Simulation summary

LDA run on TiCl3, sheet finished: maximum local spin moment = 0.817 μB